Simulation summary

## MgLaNi2Ga2 (P-3m1, No. 164), ε_biax = +2.4% in the (0001) plane
DFT-r2SCAN results
lattice constant a: 4.303 Å
lattice constant c: 6.948 Å
density: 6.259 g/cm³
mean distance to the nearest neighbour: 2.609 Å
shortest distance from Mg to its first shell of neighbours: 2.685 Å
longest distance from Mg to its first shell of neighbours: 2.860 Å

## LaMnSbO6 (P312, No. 149), ε_biax = +1% in the (0001) plane
DFT-PBEsol results
lattice constant a: 5.174 Å
lattice constant c: 5.122 Å
density: 5.756 g/cm³
mean distance to the nearest neighbour: 1.978 Å
shortest distance from Mn to its first shell of neighbours: 1.909 Å
longest distance from Mn to its first shell of neighbours: 1.909 Å

## C10H9NO2 (P21, No. 4), 2 GPa
r2SCAN+D3(BJ) results
lattice constant a: 7.218 Å
lattice constant b: 3.988 Å
lattice constant c: 12.96 Å
density: 1.571 g/cm³
mean distance to the nearest neighbour: 1.147 Å
shortest distance from O to its first shell of neighbours: 1.210 Å

## ordered GeSe0.25Te0.75 (Pm, No. 6)
r2SCAN+rVV10 results
lattice constant a: 4.317 Å
lattice constant b: 4.108 Å
lattice constant c: 11.93 Å
density: 5.919 g/cm³
mean distance to the nearest neighbour: 2.736 Å
β of the conventional cell: 93.89 °